PtPdTe2Se2 (No. 156), neutral tellurium monovacancy (V_Te) (site 4 of 4), 36-atom supercell by vdW-DF2 → density of states within about 0.4 eV of the Fermi energy 0.361 states/eV per atom
TiZrCN (No. 99), boron incorporated on the carbon sublattice (B_C) (next to 5 Ti and 1 Zr), substitution level 1/8 by r2SCAN → density of states within about 0.4 eV of the Fermi energy 0.229 states/eV per atom
CsCl-type RuSi, neutral carbon interstitial (C_i), 32-atom supercell by WC (remark: doubtful) → density of states within about 0.4 eV of the Fermi energy 0.279 states/eV per atom
AuCu3-type YIn3 (Pm-3m), neutral Y-on-In antisite, 32-atom cell by r2SCAN → density of states within about 0.4 eV of the Fermi energy 0.411 states/eV per atom